Compound, Symmetry, Functional, Remark, Energy of mixing from SnSe and SnS in the Cmcm structure [meV/atom]
ordered SnSe0.25S0.75, Cm, M06-SX, doubtful: it includes the strain energy of another functional's geometry, -2.787